Calculated properties

| crystal | space group | functional | V/N [Å3/atom] |
|---|---|---|---|
| Be3Al5B4 | No. 215 | DFT-r2SCAN | 10.8 |